Calculated properties

At the r2SCAN+rVV10 level, CsLuZnS3 [Cmcm] shows a formation energy of -1.76 eV/atom.

At the r2SCAN+rVV10 level, KCa2AcSe4 [P2/m] shows a formation energy of -2.16 eV/atom.

At the r2SCAN+rVV10 level, Rb3Ce2ZrS6 [C2/m] shows a formation energy of -1.96 eV/atom.

According to r2SCAN meta-GGA, MnHf4S8 [R-3m] has a formation energy of -1.67 eV/atom.

According to r2SCAN meta-GGA, Rb2CaHgF6 [Fm-3m] has a formation energy of -2.94 eV/atom.

At the r2SCAN meta-GGA level, Rb2PtO2 [I4/mmm] shows a formation energy of -1.17 eV/atom.

At the r2SCAN meta-GGA level, Ag6PdF8 [P-31m] shows a formation energy of -1.17 eV/atom.

At the r2SCAN meta-GGA level, Rh2CrGe [Fm-3m] shows a formation energy of -0.39 eV/atom.